WMo(BO3)2 (R-3), temperature: 300, grain: 20
functional: r²SCAN+U
share of the heat-carrying phonons' scattering that is by four-phonon collisions at 300 K by the Boltzmann equation in r2SCAN+U: 2.9 %
free path beyond which half of the heat is carried at 300 K by the Boltzmann equation in r2SCAN+U: 107.7 nm

Mg4MnO5 (R-3m), temperature: 300, grain: 20
functional: r²SCAN+U
share of the heat-carrying phonons' scattering that is by four-phonon collisions at 300 K by the Boltzmann equation in r2SCAN+U: 9.3 %
free path beyond which half of the heat is carried at 300 K by the Boltzmann equation in r2SCAN+U: 16.1 nm

molybdenum(III) oxide (R-3c), temperature: 300
functional: r²SCAN+U
share of the heat-carrying phonons' scattering that is by four-phonon collisions at 300 K by the Boltzmann equation in r2SCAN+U: 2.1 %
free path beyond which half of the heat is carried at 300 K by the Boltzmann equation in r2SCAN+U: 103.7 nm

Na2BiNi2V3O12 (I41/acd), temperature: 300
functional: r²SCAN+U
share of the heat-carrying phonons' scattering that is by four-phonon collisions at 300 K by the Boltzmann equation in r2SCAN+U: 16.0 %
free path beyond which half of the heat is carried at 300 K by the Boltzmann equation in r2SCAN+U: 7.9 nm

AlCrO2(OH)2 (Pm), temperature: 300, grain: 20
functional: r²SCAN+U
share of the heat-carrying phonons' scattering that is by four-phonon collisions at 300 K by the Boltzmann equation in r2SCAN+U: 3.2 %
free path beyond which half of the heat is carried at 300 K by the Boltzmann equation in r2SCAN+U: 43.5 nm

NbV3O4(PO4)4 (P4)
functional: r²SCAN+U+rVV10
share of the heat-carrying phonons' scattering that is by four-phonon collisions at 300 K by the Boltzmann equation in r2SCAN+U: 6.0 %
free path beyond which half of the heat is carried at 300 K by the Boltzmann equation in r2SCAN+U: 49.5 nm

Cr2O3 (R-3c), temperature: 300, grain: 20
functional: r²SCAN+U
share of the heat-carrying phonons' scattering that is by four-phonon collisions at 300 K by the Boltzmann equation in r2SCAN+U: 1.8 %
free path beyond which half of the heat is carried at 300 K by the Boltzmann equation in r2SCAN+U: 121.1 nm

cupric oxide (P42/mmc), temperature: 300
functional: r²SCAN+U
share of the heat-carrying phonons' scattering that is by four-phonon collisions at 300 K by the Boltzmann equation in r2SCAN+U: 9.0 %
free path beyond which half of the heat is carried at 300 K by the Boltzmann equation in r2SCAN+U: 81.2 nm
rise in the lattice thermal conductivity in r2SCAN+U at 300 K with one isotope of each element: 3.0 %